Calculated properties

At the r²SCAN level, a neutral Ti vacancy (site 1 of 2) in Ti3Ta2NbRu6 (space group I4/mmm) (24-atom cell, from the pure elements) shows a ΔEf of 1.8 eV. At the HSE06 level, a neutral vacancy on the zinc sublattice (V_Zn) (next to 2 S and 2 Se) in MgZn2S2Se (space group Cm) (36-atom cell, μi = μi(pure element)) (remark: doubtful: it includes the strain energy of another functional's geometry) shows a ΔEf of 4.8 eV. According to PBEsol, a neutral vacancy on the germanium sublattice (V_Ge) in half-Heusler NbCoGe (48-atom cell, μi = μi(pure element)) has a ΔEf of 5.7 eV. According to PET-OMat-S (machine-learned potential), neutral antisite Mn on the Y sublattice (site 4 of 4) in Y$_{4}$MnGe$_{8}$ (space group Pmm2) (26-atom simulation cell, with respect to the elemental phases) has a ΔEf of 3.4 eV. According to HSE06, a neutral Hf vacancy (site 2 of 2) in Hf2TaAlC3 (space group R3m) (28-atom cell, from the pure elements) (remark: doubtful: it includes the strain energy of another functional's geometry) has a ΔEf of 8.1 eV. At the vdW-DF2 level, a neutral vacancy on the calcium sublattice (V_Ca) in CaYRhPd (space group F-43m) (32-atom cell, μi = μi(pure element)) (remark: doubtful: it includes the strain energy of another functional's geometry) shows a ΔEf of 1.8 eV. According to r2SCAN+D3(BJ)-ATM, a neutral vacancy on the potassium sublattice (V_K) (site 2 of 2) in K4Cu2AsSb (space group Amm2) (32-atom cell, μi = μi(pure element)) (remark: doubtful: it includes the strain energy of another functional's geometry) has a ΔEf of 1.7 eV. According to PET-MAD-S 1.6 (machine-learned potential), a neutral vacancy on the palladium sublattice (V_Pd) (next to 9 Pd and 3 Ti) in Ti2Pd5 (space group P-1) (Pd-rich limit, 28-atom supercell) has a ΔEf of 1.9 eV. According to LDA, a neutral zirconium self-interstitial (Zr_i) in Zr3TiWSi3 (space group P-6c2) (32-atom cell, μi = μi(pure element)) (remark: doubtful: it includes the strain energy of another functional's geometry) has a ΔEf of 2.8 eV. According to optB88-vdW, a neutral vacancy on the palladium sublattice (V_Pd) (site 5 of 5) in TiPd12Sn3 (space group P4/mmm) (32-atom cell, μi = μi(pure element)) (remark: doubtful: it includes the strain energy of another functional's geometry) has a ΔEf of 0.7 eV. According to PBEsol, a neutral vacancy on the lanthanum sublattice (V_La) (next to 3 Ge and 3 Te) in La6Ge2Te3S (space group P-1) (36-atom cell, μi = μi(pure element)) has a ΔEf of 4.3 eV. At the PET-MAD-S 1.6 (machine-learned potential) level, a neutral antimony antisite on the germanium site (Sb_Ge) in Au4GeSb3 (space group Pm-3m) (32-atom cell, μi = μi(pure element)) shows a ΔEf of -0.6 eV.